Computed values

crystal	symmetry	system	functional	remark	result
the aqueous cleavage of the Si-Si bond of SiH(SiH3)(OH)-SiH3 (a cluster model of silicon) by water	-	3 further explicit waters, in pure water, associative path	ωB97M-V/C-PCM//B3LYP-D4	this method missed its lab check; the change with temperature is unreliable	log₁₀(k_TST/s⁻¹) per bond (pure H₂O, 80 °C) -4.9; log₁₀(k_TST/s⁻¹) per bond (pure H₂O, 160 °C) -3.1
a-TiO2 slab with 4.1 surface OH per nm²	-	reaction O-H* + HfCp2Cl2 → O-Hf(C5H5)2Cl* + HCl (HfCp2Cl2 = dichlorobis(cyclopentadienyl)hafnium), surface cell area 1.46 nm², p = 10 Pa	transition-state theory on ωB97M-V//r²SCAN+rVV10	not checked against measurements; one patch of a glass that a learned potential made	Arrhenius activation energy for desorption of the gaseous product at 250 °C 0.53 eV; common logarithm of k_des in s⁻¹ for the volatile product at 250 °C 10.2
gaseous TeI4	-	name: tellurium tetraiodide	PBE0-D3(BJ)//ωB97X-D3(BJ)	not checked against measurements	vertical ionization energy 8.34 eV; AIE (cation rearranges) 7.94 eV; electron affinity (adiabatic) 3.66 eV
Si(100)-(2×1):H with one H on each dimer atom	-	etch step (*Si)SiH3 + *Si-H → *Si-*Si + SiH4(g), where the two that stay were already bonded before the step (SiH4 leaving, with a neighbour's H; once the site has reacted with 2 H2), 1.18 nm² surface cell	HSE06-D3(BJ)//r²SCAN+rVV10 with a CCSD(T) cluster correction	r2SCAN+rVV10 missed its lab check on desorption; a better way to the gas may need less	energy change on desorption of the gaseous product 0.05 eV
RuSi thermal ALD (RuH2(PF3)4/purge/Si2H6/purge) on RuSi(110) (CsCl-type, Ru/Si-terminated)	-	doses: 10 Pa for 2 s then 100 Pa for 10 s, with 5 s purges	a mean-field microkinetic model on rev-vdW-DF2 (worse than guessing on published processes)	this model missed its lab check; growth from the precursor alone may be false; self-limited growth, off the film's composition; the precursor alone deposits more if its residues can form a compound; growth that counts as self-limited may still rise with the dose	net Ru growth per cycle at 300 °C 3.0 atoms/nm²; net Si growth per cycle at 300 °C 4.5 atoms/nm²; net Ru growth per cycle at 400 °C 3.6 atoms/nm²; net Si growth per cycle at 400 °C 5.5 atoms/nm²
H/O/TiN(111) with a full O layer on the next-layer N sites and an H:O ratio of 1:3, H sitting on O	-	reaction O-H* + HfCpCl3 → O-Hf(C5H5)Cl2* + HCl (HfCpCl3 = trichloro(cyclopentadienyl)hafnium), surface cell area 0.93 nm², p = 10 Pa	transition-state theory on rev-vdW-DF2//r²SCAN+rVV10	not checked against measurements; other bonds change too	Arrhenius activation energy for desorption of the gaseous product at 250 °C 0.26 eV; common logarithm of k_des in s⁻¹ for the volatile product at 250 °C 12.3
beta-SiC	-	C-site Te (TeC)	r²SCAN with HSE06 band edges	an unsure finite-size correction; such peaks were too low in GaN	emission peak energy for radiative hole capture in charge state +1 1.79 eV
(111)-oriented CoSi2 with a bare surface ending in the atomic planes Si, Co, Si	-	O atom (in C2CoNO3; bonded to N) of reacted Co(CO)3(NO) (split into C2CoNO3 (on Co and Si) and CO (on Co)), θ = 0.91 nm⁻²	r²SCAN ΔSCF on r²SCAN+rVV10 geometries	its lab check passed, but had no case like this; other products may be lower	O 1s XPS peak position on a Fermi-referenced binding-energy scale calibrated with one measured line 532.68 eV
gas-phase dissociative attachment (e + IrO(OH) → OH + IrO⁻)	-	-	ωB97M-V//ωB97X-D3(BJ)	not checked against measurements	thermochemical threshold Eth(0 K) 2.49 eV
gas-phase reaction Mo(CO)6 → Mo(CO)5 + CO	-	-	a collision-limit estimate on ωB97M-V//PBE0-D3(BJ)	not checked against measurements	upper-limit estimate of log10(k∞ / s⁻¹) at T = 200 °C 1.7; upper-limit estimate of log10(k∞ / s⁻¹) at T = 300 °C 4.6; upper-limit estimate of log10(k∞ / s⁻¹) at T = 400 °C 6.7
bare molybdenum(110)	-	MoCl5 adsorbed on a full inhibitor layer of 2,2,6,6-tetramethyl-3,5-heptanedione (enol) (bound by Hthd → C11H19O2* + ½ H2; 1.3 per nm²), less one molecule per cell,, surface cell area 1.54 nm², p = 10 Pa	transition-state theory on rev-vdW-DF2//r²SCAN+rVV10	not checked against measurements; its electronic state is in doubt; with estimated vibrations	log10 θeq of the intact molecule at 400 °C, neglecting reactions 0.0
orthorhombic La2Au	Pnma	relaxed using the r2SCAN functional, b the shortest axis and c the longest	LAK	-	ρ₀λ product along a (constant mean free path approximation) 17.9 ×10⁻¹⁶ Ω m²; b-axis ρ₀λ figure of merit in the constant-mean-free-path approximation 16.2 ×10⁻¹⁶ Ω m²; c-axis ρ₀λ figure of merit in the constant-mean-free-path approximation 37.6 ×10⁻¹⁶ Ω m²; ρλ product (constant mean free path, from the direction-averaged conductivity) 20.8 ×10⁻¹⁶ Ω m²